First-principles data

CCSD(T)//ωB97X-D3(BJ) run on gas-phase dissociation ScCl2(OSiMe3) → ScCl2 + OSiMe3 (remark: not checked against measurements) finished: bond dissociation energy at 0 K = 6.31 eV